## amorphous In-Ga-Zn oxide (In:Ga:Zn = 4:2:3), Zn atom (bonded to 3 O and 1 H; to 4 O without the defect; 1.82 Å from the defect) at an O vacancy holding one H (charge +1; as H on metal; the missing O was bonded to 2 In and 2 Zn; nearest metals Zn at 1.8 Å, Zn at 1.9 Å, In at 2.0 Å, In at 2.6 Å and In at 3.7 Å)
HSE06 on r²SCAN geometries results
remark: such values missed their lab check; a learned potential made the glass
⁶⁷Zn quadrupole coupling C_Q (eQV_zz/h): 21.7 MHz

## silicon, point defect Ta_i, charge +2, spin 3/2, about Td symmetry, nucleus: Ta with 10 Si at 2.49 to 2.79 Å, part of the defect and with the most spin
HSE06 hybrid DFT results
remark: transition-metal guests' couplings missed their lab check; sensitive to the k-mesh; much of the isotropic part may be the PAW potential's error; the PAW potential made test molecules' isotropic parts too large; the orbital term is left out, and may be large; the isotropic part lacks core polarization; in a test radical the isotropic part was over 25% off the all-electron value
principal ¹⁸¹Ta HFCC (lowest in magnitude): -97.1 MHz
intermediate-magnitude principal value of the ¹⁸¹Ta hyperfine coupling tensor: -97.1 MHz
principal ¹⁸¹Ta hyperfine coupling constant (largest in magnitude): -97.1 MHz

## reaction Rh(acac)(cod)(g) + 53/2 O3(g) → Rh(s) + 13 CO2(g) + 7 H2(g) + 53/2 O2(g) + 5/2 H2O(g), acac: acetylacetonate, cod: 1,5-cyclooctadiene
optB88-vdW//rev-vdW-DF2 results
remark: this method missed its lab check, putting depositions too far uphill
electronic energy of reaction: -88.34 eV
thermodynamic driving force as ΔG of reaction at 200 °C, each gas at 1 bar: -103.55 eV
thermodynamic driving force as ΔG of reaction at 300 °C, each gas at 1 bar: -106.53 eV
thermodynamic driving force as ΔG of reaction at 400 °C, each gas at 1 bar: -109.48 eV

## amorphous Si3N4 with 4.3×10¹⁴ cm⁻² NH2 and 4.3×10¹⁴ cm⁻² NH, reaction N-H* + SiH2(NEt2)2 → N-SiH2(NEt2)* + HNEt2 (SiH2(NEt2)2 = bis(diethylamino)silane), in-plane cell area 2.33 nm², pressure of the gas 10 Pa
transition-state theory on optB88-vdW//r²SCAN+rVV10 results
remark: not checked against measurements; its edge-sharing tetrahedra may be unusually reactive; one patch of a glass that a learned potential made; the slab has a lower form
lg(k_des/s⁻¹) for gaseous product desorption, T = 250 °C: 12.9

## orthorhombic Sc2Os5B4 in Pbam, r2SCAN-relaxed structure, c < a < b
LAK + Boltzmann transport with a constant relaxation time results
remark: the same calculation in r2SCAN missed its lab check on Hall coefficients for a constant mean free path; so anisotropic that a polycrystal's value can lie far from the mean
ordinary low-field Hall coefficient RH for B ∥ a at 295 K (negative for electrons): 7.38 ×10⁻¹⁰ m³/C
weak-field ordinary Hall coefficient at 295 K with the magnetic field along the b axis: -45.8 ×10⁻¹⁰ m³/C
initial slope dρ_H/dB of the ordinary Hall resistivity at 295 K for B ∥ c (negative if electron-like): -21.8 ×10⁻¹⁰ m³/C
ordinary ⟨RH⟩ (295 K, B → 0, orientation average): -20.1 ×10⁻¹⁰ m³/C

## elementary step C2H5* → CH3* + CH2* on Si-terminated IrSi(011) (b < a < c setting)
rev-vdW-DF2 results
remark: this method missed its lab check
activation energy from the adsorbed reactant: 1.97 eV

## monoclinic HfO2 in P21/c, interstitial O, charge +1, spin 1/2, about C1 symmetry, nucleus: O with 3 Hf at 2.05 to 2.13 Å and 1 O at 2.30 Å, 2.3 Å from the atom with the most spin
HSE06 hybrid DFT results
smallest-magnitude principal value of the ¹⁷O hyperfine tensor: -5.80 MHz
¹⁷O principal hyperfine coupling constant (middle by magnitude): -6.20 MHz
principal component of A(¹⁷O) with the largest absolute value: -57.0 MHz
core-polarisation term of the isotropic ¹⁷O HFCC: 14.3 MHz

## OH-terminated amorphous SiO2 (4.1 OH/nm²), reaction (O)2HfCl2* + H2O → (O)2HfCl(OH)* + HCl (co-reactant's ligand exchange; following O-H* + HfCl4 → O-HfCl3* + HCl and then O-H* + O-HfCl3* → (O)2HfCl2* + HCl; the grafted Hf is bonded to two O and one OH of the surface), 1.45 nm² slab cell
r²SCAN+rVV10 results
remark: one patch of a glass that a learned potential made
Hf–O distance for the bond formed in the reaction, in the product: 1.92 angstrom
H–O distance for the bond formed in the reaction, in the product: 0.97 angstrom

## amorphous InGaZnO4 of low density (5.24 g/cm³), O atom (bonded to 2 In and 2 Zn; 3.94 Å from the defect) at an O vacancy holding one H (charge -1; as H on metal; the missing O was bonded to 2 In and 2 Zn; nearest metals Zn at 2.1 Å, In at 2.2 Å, In at 2.3 Å, Zn at 2.3 Å and Ga at 3.4 Å)
r2SCAN meta-GGA results
remark: such values missed their lab check; a learned potential made the glass; it may ionize in a larger cell; metals trap two of the electrons, and in HSE06 such forms are almost never as stable as charge +1
electric quadrupole coupling constant C_Q of the O-17 nucleus: 4.64 MHz
asymmetry parameter of the nuclear quadrupole interaction: 0.36

## AlN:Gd (33.3 cat%), layered hexagonal structure with the layers fixed flat, stress-free, Al32Gd16N48 SQS supercell, one configuration
HSE06 on r²SCAN+rVV10 geometries results
remark: not checked against measurements
relative energy with respect to the wurtzite phase: 243.1 meV per formula unit

## wurtzite GaN with Lu on 50% of the cation sites, stress-free, one quasi-random Ga24Lu24N48 cell, lowest unconstrained path found for polarization reversal in 48 formula units
r²SCAN+rVV10 results
saddle-point volume per cation site: 27.33 Å^3
c/a (TS): 1.453
calculated bandgap (at the transition state): 1.91 eV

## clean Cu(111), surface Cu atom (bonded to 9 Cu, and to C of the adsorbate; level with the adsorbate-free surface's top heavy atom) beside the adsorbed product of the step aniline → NHPh* + H* (aniline dissociates at a bond to H), surface coverage 1.14 nm⁻²
RPBE ΔSCF on r²SCAN+rVV10 geometries results
remark: its lab check passed, but had no case like this; the product may have lower forms
Cu 2p3/2 binding energy (referenced to the Fermi level, calibrated to one measured line): 932.71 eV
Cu 2p3/2 relative binding energy (substrate line set to zero): -0.11 eV

## bare Co(0001), C atom (in C6H18N3Si; bonded to 3 H and N; one of 6 alike) of reacted SiH(NMe2)3 (split into C6H18N3Si (on Co) and H (on Co)), coverage 1.19 per nm²
PBEsol ΔSCF on r²SCAN+rVV10 geometries results
remark: not checked against measurements; other products may be lower; the hole is probably overscreened in this small cell; a charge-transfer final state, so the main line may lie higher
chemical shift ΔEb of the C 1s core level, vacuum-referenced by adding the adsorbate-free surface's work function, relative to C bound to 3 H and N in an isolated HSi(NMe2)3 molecule: 0.22 eV

## B-site Si substitutional in a freestanding hexagonal BN sheet
r²SCAN+rVV10 results
remark: such values missed their lab check
donor level (+/0) above Ev: 1.05 eV
absolute (+1/0) transition level (vacuum level = 0): -4.99 eV
acceptor ionization energy (0/-): 3.90 eV
absolute (0/-1) transition level (vacuum level = 0): -2.14 eV

## neutral Cs atom interacting with a neutral W atom in vacuum, ΔE = E_pair − ΣE_atom, lowest electronic state identified
scalar-relativistic LDA results
remark: not checked against measurements; lacks spin-orbit coupling, which matters here
pair interaction energy at an interatomic distance of 2 Å: 3.861 eV
pair interaction energy at an interatomic distance of 2.2 Å: 0.892 eV
pair interaction energy at an interatomic distance of 2.4 Å: -0.507 eV
pair interaction energy at an interatomic distance of 2.6 Å: -1.205 eV
pair interaction energy at an interatomic distance of 2.8 Å: -1.585 eV

## Al(CH3CH(CH2)CH3)3* + RhCl(CO)2* → Al(CH3CH(CH2)CH3)3Cl* + Rh(CO)2* on the Al/Rh-terminated RhAl(110) surface
r²SCAN+rVV10//rev-vdW-DF2 results
remark: this method puts whole depositions too far uphill
surface reaction energy ΔE, each adsorbate in its own cell: -0.32 eV

## AlMe2(OiPr) adsorbed on bare RuAl(110), coverage 1.00 per nm², intact
r²SCAN+rVV10 results
remark: at best metastable, as a reacted form is lower in r2SCAN+rVV10
deformation energy of the surface: 0.22 eV
ΔE_def of the adsorbate: 2.36 eV
interaction energy between the deformed adsorbate and the deformed surface: -5.38 eV
Ec^nl contribution to E_ads: -0.72 eV

## second transition state in the aqueous cleavage of the Si-O bond of Si(OH)3-OSiH3 (a cluster model of SiO2) by H2O2 (keeping its O-O bond), 3 further explicit waters, etchant at 1 mol/L, associative path; at this point: Si-O breaks and H transfer
B3LYP-D4/C-PCM results
distance between the central Si and the leaving O: 2.423 angstrom
magnitude of the unstable-mode frequency: 112 cm^-1

## orthorhombic antipolar HfO2 (space group No. 61, Pbca) containing titanium on 6.25% of its cation sites, -3% biaxial strain relative to the polar phase's (001) plane, lowest-energy orientation for this phase, one Hf30Ti2O64 SQS cell
r²SCAN+rVV10 results
remark: not checked against measurements
total energy difference with respect to the Pca2_1 ferroelectric film: -93.4 meV per formula unit

## additional yttrium atom in the amorphous Ta36Si14N50 matrix, relaxed from the largest voids, site-averaged
r2SCAN meta-GGA results
remark: not checked against measurements; a learned potential made the glass; the glass settled further at some sites
E_sol (ref. bulk Y): -2.08 eV

## polar orthorhombic (Pca21) ZrO2 with Sc on 3.12% of the cation sites and V on 3.12% of the cation sites, stress-free, Zr30ScVO64 SQS supercell, one configuration
DFT (PBEsol) results
remark: not checked against measurements
mean electronic dielectric constant: 5.63

## P segregated at the Σ5 (210)[001] symmetric tilt grain boundary in fcc Ir, area per solute atom of 0.83 nm²
DFT (PBEsol) results
remark: only its sign in r2SCAN was checked against measurements; the fracture surfaces are metastable
Rice-Wang embrittlement energy per solute atom, signed negative for embrittlers and positive for cohesion enhancers, solute at its lowest-energy site on either fracture surface: -1.80 eV

## monoclinic HfO2(010) between Pt(111) electrodes, Hf atom (bonded to 4 O at 1.97 to 2.12 Å and 2 Pt at 2.67 to 3.29 Å; 2.7 Å into the monoclinic HfO2(010) from the electrode's outer plane) in a stack
LAK ΔSCF on r²SCAN geometries results
remark: atoms' shifts narrowly missed their lab check; one small model of the interface; the shift's zero is unsure by a few tenths of an eV; the frozen core made Hf's shifts 21% too large in test molecules
Hf 4f binding energy shift relative to the average in monoclinic HfO2(010) at 3 to 5.5 Å from the metal: -0.33 eV

## neutral W atom interacting with a neutral Bi atom in vacuum, ΔE = E_pair − ΣE_atom, lowest electronic state identified
scalar-relativistic Hartree-Fock results
remark: not checked against measurements; lacks spin-orbit coupling, which matters here
pair interaction energy at an interatomic distance of 2 Å: 6.842 eV
pair interaction energy at an interatomic distance of 2.2 Å: 2.590 eV
pair interaction energy at an interatomic distance of 2.4 Å: 0.676 eV

## amorphous In-Zn-O with In:Zn = 1:1, In atom (bonded to 4 O and 1 H; to 4 O without the defect; 2.31 Å from the defect) at interstitial H (charge -1; as H on metal; nearest metals Zn at 1.6 Å, In at 2.1 Å, In at 2.3 Å, Zn at 2.6 Å and Zn at 3.1 Å)
LAK on r²SCAN geometries results
remark: such values missed their lab check, which had only other elements; a learned potential made the glass; usually not the lowest form at this charge; includes a lasting rearrangement of the glass
¹¹⁵In NMR quadrupolar coupling parameter C_Q: 222 MHz

## Mo(PhMe) adsorbed on Mo(110)
rev-vdW-DF2 results
adsorbate net charge from Bader charge analysis: -1.07 e
ΔΦ (after minus before adsorption) at one adsorbate per 1.12 nm²: -1.03 eV
top harmonic vibrational frequency of the adsorbed species: 3060 cm^-1

## Co_Zn at the 180° domain wall parallel to (21-30) in hexagonal wurtzite ZnO, IDB* structure, kink-kink separation 2.5 cells, kink-mediated wall motion using the existing kinks, defect charge state q = 0, areal density 1/(89 Å²) on the wall
r²SCAN+rVV10 results
remark: not checked against measurements
defect binding energy at the domain wall, where positive values favor binding: 0.010 eV
abs(E_domain 1 − E_domain 2) of the defect: 0.000 eV

## the gas-phase reaction SbEt3 + HF → SbEt2F + C2H6
ωB97M(2)//PBE0-D3(BJ) results
remark: not checked against measurements
ΔH_rxn at 298 K: -79.9 kJ mol⁻¹

## substitutional nitrogen impurity (N_O) in an amorphous oxide of In and Ga in the atomic ratio 1:2, O site with Ga–O = 1.84 Å and In–O = 2.11, 2.19 Å before defect formation
HISS results
remark: a learned potential made the glass; not checked against measurements, and a related check on crystals missed; a single hole may be bound too weakly; one site in one model; includes a lasting rearrangement of the glass
donor ionization energy (+/0): 1.24 eV
donor level (+/0) above Ev: 2.77 eV

## orthorhombic Y3Ru in Pnma, r2SCAN-relaxed structure, c < a < b
DFT (PBEsol) results
mean Fermi velocity vF: 2.31 ×10⁵ m/s

## neutral Na atom interacting with a neutral Sc atom in vacuum, ΔE = E_pair − ΣE_atom, lowest electronic state identified
scalar-relativistic LDA results
remark: not checked against measurements
pair interaction energy at an interatomic distance of 2.6 Å: -0.411 eV
pair interaction energy at an interatomic distance of 2.8 Å: -0.622 eV

## Ag-doped (11-21)[1-100] symmetric tilt GB in hcp Ru, substitutional at a Ru site 0.7 Å from the GB plane, one solute per 0.84 nm²
r2SCAN meta-GGA results
remark: this method missed its lab check
impurity segregation energy with respect to the substitutional position in bulk Ru (negative = attractive): -0.49 eV